{"formula": "Al5 Co2", "sg": "No. 166", "case": "spins ferromagnetic", "xc": "r2SCAN", "net magnetic moment μ [Bohr magnetons per atom]": 0.24}
{"formula": "Co2 Gd1 Ge2", "sg": "No. 139", "case": "+3% shear strain between [001] and [100]", "xc": "PBEsol+U", "net magnetic moment μ [Bohr magnetons per atom]": 0.00}